Computed values

Within optB88-vdW//rev-vdW-DF2, the reaction CH3NHCH* → CH3NHC* + H* on Ir(111) (remark: the same calculation in rev-vdW-DF2 missed its lab check) is found to have an activation barrier from the adsorbed reactant of 0.86 eV. A Ga atom (bonded to 5 O; 2.97 Å from the defect) at interstitial H (charge -1; as H on metal; nearest metals Ga at 1.5 Å, Ga at 2.9 Å, Ga at 2.9 Å, Ga at 3.0 Å and Ga at 3.0 Å) in amorphous Ga2O3 was studied in r2SCAN (remark: not checked against measurements; a learned potential made the glass; usually not the lowest form at this charge; includes a lasting rearrangement of the glass; without the cell's charged background, about 0.2 eV higher per unit of positive charge; with the core hole its sign may differ), where its initial-state Ga 1s binding-energy shift (relative to its element's mean in the defect-free film) equals -0.06 eV and its initial-state Ga 1s binding-energy shift (relative to the same atom without the defect) equals 0.11 eV. Within transition-state theory on HSE06-D3(BJ)//r2SCAN+rVV10, the reaction N-H* + BuCHCH2 → N-(BuCHCH2·H)* (BuCHCH2 = 1-hexene) on amorphous Si3N4 with surface densities of 4.3 NH2 and 4.3 NH per nm² (1.16 nm² supercell, gas pressure 10 Pa) (remark: r2SCAN+rVV10 missed its lab check on sticking probabilities; its edge-sharing tetrahedra may be unusually reactive; one patch of a glass that a learned potential made; the slab has a lower form) is found to have a log10 of the net rate per site in s⁻¹, ignoring competing reactions (150 °C) of -19.7, a log10 of the net rate per site in s⁻¹, ignoring competing reactions (250 °C) of -16.3, a log10 of the net rate per site in s⁻¹, ignoring competing reactions (350 °C) of -14.0 and a log10 of the net rate per site in s⁻¹, ignoring competing reactions (450 °C) of -12.4. Hf0.5Zr0.5O2 (Pca2₁) doped with Ce at 6.25% of the cation sublattice (epitaxial constraint: polar phase (111), biaxial strain -2%, orientation of lowest energy for this phase, 1 SQS, Hf15Zr15Ce2O64) was studied in r2SCAN+rVV10, where its mean Bader charge of Ce equals 2.41 e, its mean Bader charge of Hf equals 2.73 e, its mean Bader charge of Zr equals 2.69 e and its mean Bader charge of O equals -1.34 e.